Simulation summary

## Ba4Mg4Bi2SbAsH4 [Pm]
WC results
energy of mixing from Ba2Mg2BiSbH2 and Ba2Mg2BiAsH2 in the P21/m structure: 2.114 meV/atom